Crystal  Symmetry  Case  Theory  Remark  Result
SnGeSi10  Cm  -  DFT-PBEsol  doubtful: it includes the strain energy of another functional's geometry  formation enthalpy 0.0 eV per atom
RuWTa2  P4/mmm  Hf replacing Ta, 1 out of 16  DFT-PBEsol  -  electronic DOS in a window of about ±0.4 eV centered on the Fermi energy 0.527 states/eV per atom
wurtzite gallium mononitride  -  (10-10) facet, 8.3 Å thin film  DFT-PBE  doubtful: it includes the strain energy of another functional's geometry  specific surface energy 1.8 J m-2
Ti3MoAl8  Imm2  neutral C interstitial, 24-atom cell  DFT-PBEsol  -  electronic DOS in a window of about ±0.4 eV centered on the Fermi energy 0.515 states/eV per atom
GeSi2  P3m1  (11-20) facet, H-terminated 5.9 Å slab  DFT-PBE  -  electron affinity (EA) 3.3 eV
AuGaTe2  P3m1  -  optB88-vdW  -  theoretical bandgap energy 0.0 eV
TiS2  P-3m1  sheet, 2 layers  PBE+D3(BJ)  doubtful  electronic DOS in a window of about ±0.2 eV centered on the Fermi energy 0.141 states/eV per atom
ThPd  Pnma  (001) surface, 11.6 Å film  DFT (r2SCAN)  -  specific surface energy 1.5 J m-2